crystal, space group, system, functional, shortest F-Ti distance [Å], distance of F from the nearest ideal Al site (a vacated one) [Å]
Ti2AlC, #194, "V_Al–F complex, F coordinated by 3 Ti", DFT (r2SCAN), 2.10, 1.08